Computed values

When a Hf-for-Al substitution in Al7BN8 (space group Cm) (alloy with ordered site occupancy, 4b crystallographic site with 4 adjacent nitrogen atoms, 1.90 Å away on average) is calculated with DD-RSH-CAM, the nearest-neighbor Hf-N distance (charge state +1) is 1.99 Å, the displacement of Hf from the lattice site in charge state +1 is 0.10 Å, the nearest-neighbor Hf-N distance (charge state 0) is 2.04 Å, the displacement of Hf from the lattice site in charge state 0 is 0.14 Å, the nearest-neighbor Hf-N distance (charge state -1) is 2.06 Å and the displacement of Hf from the lattice site in charge state -1 is 0.16 Å.
When a Hf-for-Ga substitution in Al7GaN8 (space group Cm) (ordered alloy) is calculated with HSE, the nearest-neighbor Hf-N distance (charge state +1) is 2.01 Å, the displacement of Hf from the lattice site in charge state +1 is 0.07 Å, the nearest-neighbor Hf-N distance (charge state 0) is 2.03 Å and the displacement of Hf from the lattice site in charge state 0 is 0.14 Å.
When Hf on Sc's site in ScAl7N8 (space group Cm) (an ordered alloy) is calculated with HSE, the nearest-neighbor Hf-N distance (charge state +1) is 2.01 Å, the displacement of Hf from the lattice site in charge state +1 is 0.01 Å, the nearest-neighbor Hf-N distance (charge state 0) is 2.02 Å and the displacement of Hf from the lattice site in charge state 0 is 0.12 Å.